crystal  symmetry  functional  electron-phonon coupling strength
ZrSn2  Fddd  linear response in PBEsol  0.26
BeGe2Y2  No. 127  linear response in PBEsol  0.36